First-principles data

Task: estimate the r2SCAN+rVV10//rev-vdW-DF2 result for the reaction Al(CH3CH(CH2)CH3)Cl* → AlCl* + CH3CH(CH2)CH3* on Al-terminated RuAl(100) (remark: the same calculation in rev-vdW-DF2 missed its lab check).
Answer: activation energy from the adsorbed reactant 1.01 eV

Q: What does rev-vdW-DF2 give for the reaction CHCHC* → CHC* + CH* on Si-terminated PtSi(011) (axes b < a < c) (remark: this method missed its lab check)?
A: The activation energy from the adsorbed reactant is 2.08 eV.

Task: estimate the rev-vdW-DF2 result for CH3C(CH)O(ads) → CH3C(C)O(ads) + H(ads) on the Rh(111) surface (remark: this method missed its lab check).
Answer: activation energy from the adsorbed reactant 0.57 eV

Q: What does optB88-vdW//rev-vdW-DF2 give for SiH3F* → SiH3* + F* on the Mo/Si-terminated (110) surface of tetragonal MoSi2 (remark: the same calculation in rev-vdW-DF2 missed its lab check; it probably has a faster way to split)?
A: The activation energy from the adsorbed reactant is 0.59 eV and the transition-state energy referenced to the vapor-phase reactant is -0.62 eV.

Q: What does optB88-vdW//rev-vdW-DF2 give for decomposition of adsorbed Ti(NH2)(HI)I2 to adsorbed Ti(NH2)I2 and adsorbed HI on N/Ti-terminated TiN(100) (remark: the same calculation in rev-vdW-DF2 missed its lab check; a bond is so stretched that an adsorbate may be little more than its pieces; the path may not begin at the reactant's pose)?
A: The activation energy from the adsorbed reactant is 0.13 eV.

Q: What does optB88-vdW//rev-vdW-DF2 give for N atom transfer from adsorbed HCN to the Si-terminated Mo3Si(110) surface, leaving CH* (remark: the same calculation in rev-vdW-DF2 missed its lab check)?
A: The activation energy from the adsorbed reactant is 0.86 eV and the transition-state energy referenced to the vapor-phase reactant is -0.58 eV.

Q: What does RPBE//rev-vdW-DF2 give for CNH2* → NH2* + C* on Hf/N-terminated HfN(100) (remark: the program warned about an electronic state)?
A: The activation energy from the adsorbed reactant is 0.48 eV.

Q: What does r2SCAN+rVV10//rev-vdW-DF2 give for the reaction CH2CH* → CH2* + CH* on W(110) (remark: the same calculation in rev-vdW-DF2 missed its lab check)?
A: The activation energy from the adsorbed reactant is 0.86 eV.

Q: What does optB88-vdW//rev-vdW-DF2 give for BH2OH(ads) → BHOH(ads) + H(ads) on the Mo(110) surface (remark: the same calculation in rev-vdW-DF2 missed its lab check)?
A: The activation energy from the adsorbed reactant is 0.33 eV and the transition-state energy referenced to the vapor-phase reactant is -1.72 eV.

Task: estimate the r2SCAN+rVV10//rev-vdW-DF2 result for decomposition of adsorbed COH to adsorbed OH and adsorbed atomic carbon on the Ir(111) surface (remark: the same calculation in rev-vdW-DF2 missed its lab check).
Answer: activation energy from the adsorbed reactant 1.71 eV

Task: estimate the optB88-vdW//rev-vdW-DF2 result for the reaction cyclo[C(CH2CH3)CHCH(O)CHCH]* → (EtCp)* + O* on Ru(10-11) (remark: the same calculation in rev-vdW-DF2 missed its lab check).
Answer: activation energy from the adsorbed reactant 0.47 eV

Task: estimate the rev-vdW-DF2 result for H atom transfer from adsorbed CH3CH(CH2)CH3 to the Al-terminated Al3Ta(110) surface, leaving CH3C(CH2)CH3* (remark: this method missed its lab check).
Answer: activation energy from the adsorbed reactant 0.95 eV

Task: estimate the rev-vdW-DF2 result for the reaction Ti(N(CH3)2)(Cp)* → Ti(N(CH3)2)* + (Cp)* on Si/Ti-terminated C54-TiSi2(131) (axes a < b < c) (remark: this method missed its lab check; a much lower path may exist; the saddle is mainly another motion than the bond's breaking).
Answer: activation energy from the adsorbed reactant 2.15 eV

Q: What does optB88-vdW//rev-vdW-DF2 give for the reaction SiH2F2* → SiHF2* + H* on Si-terminated MnP-type RhSi(011) (axes b < a < c) (remark: the same calculation in rev-vdW-DF2 missed its lab check; the barrier may be too low, as DFT didn't follow the whole path)?
A: The activation energy from the adsorbed reactant is 0.02 eV and the transition-state energy referenced to the vapor-phase reactant is -0.48 eV.

Q: What does r2SCAN+rVV10//rev-vdW-DF2 give for the reaction CH3NHCH2CH2N(CH3)CH3* → CH3N(CH3)CH2CH2NCH3* + H* on Si-terminated CoSi2(111) (remark: the same calculation in rev-vdW-DF2 missed its lab check)?
A: The activation energy from the adsorbed reactant is 0.82 eV and the transition-state energy referenced to the vapor-phase reactant is -1.23 eV.

Q: What does RPBE//rev-vdW-DF2 give for the elementary step Al(N(CH3)2)(Cp)* → Al(N(CH3)2)* + (Cp)* on the mixed Al/Co termination of CoAl(110)?
A: The activation energy from the adsorbed reactant is 0.28 eV.